crystal, symmetry, expt., method, remark, result
ordered In0.25Ga0.75Te0.5Se0.5, P3m1, -, PBE+D3(BJ), -, shear modulus (VRH average) 17.25 GPa; Young's modulus (Voigt–Reuss–Hill average) 42.90 GPa; elastic stiffness constant C11 72.85 GPa; elastic stiffness constant C12 20.59 GPa
ZB InP, -, "shear modulus = 33 GPa, Young's modulus = 86 GPa, C11 = 102.2 GPa (zinc-blende, single crystal, 298 K, average of three measurements, ultrasound velocity), C12 = 57.6 GPa (single crystal, 298 K), C44 = 45.6 GPa (zincblende, 300 K), Poisson's ratio = 0.36", GFN1-xTB (tight binding), -, shear modulus (VRH average) 25.25 GPa; Young's modulus (Voigt–Reuss–Hill average) 67.42 GPa; elastic stiffness constant C11 90.66 GPa; elastic stiffness constant C12 56.72 GPa; elastic stiffness constant C44 32.97 GPa; isotropic Poisson ratio (VRH) 0.335
CoPtGeSi, P2_1, -, PET-OMat-S (machine-learned potential), -, shear modulus (VRH average) 47.14 GPa; Young's modulus (Voigt–Reuss–Hill average) 128.5 GPa
TiMoC, P3m1, -, PET-OMat-S (machine-learned potential), -, shear modulus (VRH average) 87.70 GPa; Young's modulus (Voigt–Reuss–Hill average) 231.0 GPa; elastic stiffness constant C11 396.7 GPa; elastic stiffness constant C12 121.3 GPa; elastic stiffness constant C13 121.9 GPa; elastic stiffness constant C33 368.2 GPa
MnFeTe2, P-3m1, -, MACE-MPA-0 (machine-learned potential), -, shear modulus (VRH average) 31.12 GPa; Young's modulus (Voigt–Reuss–Hill average) 75.74 GPa; elastic stiffness constant C11 84.36 GPa; elastic stiffness constant C12 23.16 GPa; elastic stiffness constant C13 29.11 GPa; elastic stiffness constant C33 70.65 GPa
ordered InSb0.25As0.25P0.5, P-42m, -, PBE+D3(BJ), doubtful, shear modulus (VRH average) 20.71 GPa; Young's modulus (Voigt–Reuss–Hill average) 55.16 GPa; isotropic Poisson ratio (VRH) 0.332; Vickers hardness HV from an empirical formula 3.128 GPa; longitudinal sound velocity vl (polycrystalline) 3.986 km/s; vt (polycrystal) 2.001 km/s
AlGa2BP4, P-42m, -, LDA, -, shear modulus (VRH average) 62.81 GPa; Young's modulus (Voigt–Reuss–Hill average) 157.4 GPa; excess enthalpy over a mechanical mixture of P-43m AlGa3P4 and P-43m AlB3P4 56.66 meV per atom
PdPtTe2, R3m, -, PET-OMAD-S (machine-learned potential), -, shear modulus (VRH average) 14.04 GPa; Young's modulus (Voigt–Reuss–Hill average) 39.59 GPa; elastic stiffness constant C11 103.7 GPa; elastic stiffness constant C12 86.48 GPa; elastic stiffness constant C13 56.08 GPa; elastic stiffness constant C33 77.99 GPa
Ti4Ni4Si3Ge, P-43m, -, MACE-MPA-0+D3(BJ) (machine-learned potential), -, shear modulus (VRH average) 74.99 GPa; Young's modulus (Voigt–Reuss–Hill average) 194.1 GPa; highest Γ-point phonon frequency of the simulation cell 379.2 cm^-1; excess enthalpy over a mechanical mixture of F-43m TiNiSi and F-43m TiNiGe -1.277 meV per atom; isotropic Poisson ratio (VRH) 0.294; longitudinal sound velocity vl (polycrystalline) 6.697 km/s
CoCu, P-3m1, -, MEAM (force field), -, shear modulus (VRH average) 65.35 GPa; Young's modulus (Voigt–Reuss–Hill average) 174.5 GPa; elastic stiffness constant C11 285.4 GPa; elastic stiffness constant C12 135.8 GPa; elastic stiffness constant C13 119.8 GPa; elastic stiffness constant C33 270.9 GPa
Mo4S7Se, P3m1, -, GFN1-xTB (tight binding), doubtful: it relaxed to a cell whose proportions differ from the given one's by over 8%, shear modulus (VRH average) 23.73 GPa; Young's modulus (Voigt–Reuss–Hill average) 61.77 GPa; elastic stiffness constant C11 145.7 GPa; elastic stiffness constant C12 41.74 GPa
PtPdGe, P-62m, -, PET-OMat-S (machine-learned potential), -, shear modulus (VRH average) 37.69 GPa; Young's modulus (Voigt–Reuss–Hill average) 105.2 GPa; elastic stiffness constant C11 232.8 GPa; elastic stiffness constant C12 162.8 GPa; elastic stiffness constant C13 149.5 GPa; elastic stiffness constant C33 171.5 GPa